When the (001) surface of HfGeO4 [I41/a] (7.9 Å film) is calculated with GGA-PBEsol, the ionisation energy is 7.6 eV.
We ran r2SCAN+D3(BJ) on an atomically thin sheet of ordered SnS0.5Se1.5 [Pc] (2 layers) (remark: doubtful) and found that its ionisation energy is 6.3 eV.